Calculated properties

At the HSE06 level, the iridium magnesium silicide Ir4Mg3Si [I4/mmm] shows an enthalpy of formation of -0.62 eV per atom. According to PBEsol+D3(BJ), GaAl4PAs4 [Imm2] has a mh* (harmonic average over directions) of 0.229 m_e.